| Compound | Space group | Method | Near-Fermi-level density of states (DOS, window half-width ≈ 0.4 eV) [states/eV per atom] |
|---|---|---|---|
| Pt8Ba2As | Cm | HSEsol | 0.371 |